We ran LDA on MoMn [Cmmm, no. 65] (+0.5% uniaxial strain parallel to [100]) and found that its DOS within ~0.2 eV of E_F is 1.075 states/eV per atom, its average Fermi velocity is 4.069 10⁵ m/s, its spin polarization P close to the Fermi level is 39.85 % and its maximum site-projected spin moment is 1.379 μB.
We ran PBE on a nanosheet of HfTiSe2Te2 (fixed HfZrSe2Te2 cell) (remark: doubtful) and found that its DOS within ~0.2 eV of E_F is 0.238 states/eV per atom.
We ran r2SCAN+rVV10 on PdNiGe [P3m1, no. 156] (biaxial ε_∥ = +1.6%, (0001) plane) and found that its DOS within ~0.2 eV of E_F is 0.528 states/eV per atom.
When In2GaTe2Se [Immm] is calculated with LDA, the DOS within ~0.2 eV of E_F is 0.347 states/eV per atom.
We ran PBE on Hf2WTi2C5 [R3m, no. 160] and found that its DOS within ~0.2 eV of E_F is 0.225 states/eV per atom.
When MgGeP2 [R-3m, no. 166] is calculated with PBEsol, the DOS within ~0.2 eV of E_F is 0.485 states/eV per atom and the average Fermi velocity is 5.808 10⁵ m/s.
We ran PBE on LiCu5 [P6/mmm] and found that its DOS within ~0.2 eV of E_F is 0.304 states/eV per atom.
We ran r2SCAN on Ta3Ge4Si2 [C222, no. 21] and found that its DOS within ~0.2 eV of E_F is 0.348 states/eV per atom.
We ran rev-vdW-DF2 on NbMoSe4 [P-6m2] and found that its DOS within ~0.2 eV of E_F is 0.491 states/eV per atom.
We ran PBE on PdPtAl4 [R-3m] (at 7.5 GPa) and found that its DOS within ~0.2 eV of E_F is 0.388 states/eV per atom.
When Sn2PbSi [Pmm2, no. 25] (biaxial ε_∥ = -0.75%, (001) plane) is calculated with LAK (remark: doubtful), the DOS within ~0.2 eV of E_F is 0.083 states/eV per atom.
We ran PBE on Ru3Cu3Al2 [R-3m] (on the lattice of Ag3Cu3Al2) and found that its DOS within ~0.2 eV of E_F is 0.886 states/eV per atom.
When Li2PdIn [F-43m, no. 216] (+2.25% uniaxial strain parallel to [111]) is calculated with PBE, the DOS within ~0.2 eV of E_F is 0.371 states/eV per atom and the average Fermi velocity is 8.839 10⁵ m/s.
We ran PBEsol on CuPt-ordered Ga2SbAs [R3m, no. 160] (remark: doubtful) and found that its DOS within ~0.2 eV of E_F is 0.027 states/eV per atom.
We ran PBE on Ti4CN3 [C2/m] (-2% biaxial strain in the (010) plane) and found that its DOS within ~0.2 eV of E_F is 0.367 states/eV per atom, its elastic strain energy is 15.00 meV/atom and its mean in-plane stress (negative in compression) is -12.66 GPa.
We ran LDA on VReSe4 [P-6m2, no. 187] and found that its DOS within ~0.2 eV of E_F is 0.868 states/eV per atom and its maximum site-projected spin moment is 0.000 μB.
We ran BLYP on HfNbO4 [P-4m2, no. 115] ([100] axis strained by +1.5%, remaining dimensions unchanged) and found that its DOS within ~0.2 eV of E_F is 0.683 states/eV per atom, its elastic strain energy is 2.853 meV/atom and its axial stress under uniaxial loading (tensile positive) is 5.095 GPa.
We ran PBE on Co3PtSi4 [R3] (+3.38% shear strain between [11-20] and [0001]) and found that its DOS within ~0.2 eV of E_F is 0.431 states/eV per atom, its elastic strain energy is 3.312 meV/atom and its shear stress is 2.624 GPa.
We ran revTPSS on InSn [Pm-3m] and found that its DOS within ~0.2 eV of E_F is 0.510 states/eV per atom, its average Fermi velocity is 13.46 10⁵ m/s and its energy per atom referenced to the C2/m structure is 18.01 meV/atom.
When BiPd [Pm-3m, no. 221] is calculated with revPBE, the DOS within ~0.2 eV of E_F is 0.395 states/eV per atom and the average Fermi velocity is 10.19 10⁵ m/s.
We ran r2SCAN+D3(BJ) on rocksalt ErAs and found that its DOS within ~0.2 eV of E_F is 3.493 states/eV per atom, its average Fermi velocity is 0.561 10⁵ m/s, its spin polarization P close to the Fermi level is -95.90 % and its maximum site-projected spin moment is 2.747 μB.
When Ti2Ta2Si3Ge [Pmm2] is calculated with rev-vdW-DF2, the DOS within ~0.2 eV of E_F is 0.456 states/eV per atom.
We ran PBEsol on Mo3Pd [Pm-3m, no. 221] and found that its DOS within ~0.2 eV of E_F is 0.827 states/eV per atom, its G_H is 109.1 GPa, its E_VRH is 288.1 GPa, its elastic stiffness c11 is 344.8 GPa, its elastic stiffness c12 is 229.2 GPa and its elastic stiffness c44 is 166.6 GPa.
We ran PBE on Pt2PdNiGe4 [Pm, no. 6] (at 4.5 GPa) and found that its DOS within ~0.2 eV of E_F is 0.296 states/eV per atom.
We ran r2SCAN on PdSi [Fm-3m] and found that its DOS within ~0.2 eV of E_F is 0.507 states/eV per atom, its average Fermi velocity is 9.967 10⁵ m/s and its energy per atom referenced to the P213 structure is 272.8 meV/atom.
We ran PBEsol on HgAlO2 [R-3m, no. 166] and found that its DOS within ~0.2 eV of E_F is 0.377 states/eV per atom and its average Fermi velocity is 3.628 10⁵ m/s.
When a nanosheet of MoReS4 is calculated with r2SCAN, the DOS within ~0.2 eV of E_F is 0.529 states/eV per atom.
When TaZrC [P3m1, no. 156] (fixed TaVC cell) is calculated with r2SCAN, the DOS within ~0.2 eV of E_F is 0.575 states/eV per atom and the average Fermi velocity is 4.228 10⁵ m/s.
We ran PBEsol on TiVSi2 [Immm] and found that its DOS within ~0.2 eV of E_F is 0.636 states/eV per atom and its average Fermi velocity is 4.106 10⁵ m/s.
We ran PW91 on TiTaN [Cmmm] and found that its DOS within ~0.2 eV of E_F is 0.553 states/eV per atom.
We ran PBE on MnAg2Sn [Fm-3m, no. 225] (fixed MnRh2Sn cell) and found that its DOS within ~0.2 eV of E_F is 0.366 states/eV per atom, its average Fermi velocity is 6.770 10⁵ m/s, its spin polarization P close to the Fermi level is -34.06 %, its elastic stiffness c11 is 186.8 GPa, its elastic stiffness c12 is 199.1 GPa and its elastic stiffness c44 is 96.30 GPa.
We ran PBE on Ta2N [P-31m, no. 162] and found that its DOS within ~0.2 eV of E_F is 0.334 states/eV per atom.